DFT results

crystal	method	remark	double donor level (2+/+) above E_v [eV]	double donor level (2+/+) below E_c [eV]	(+2/+1) charge transition level relative to the vacuum level [eV]
Ca adatom defect in free-standing monolayer WS2 (2H phase)	dielectric-dependent range-separated hybrid r2SCAN	such values missed their lab check	0.94	1.99	-5.49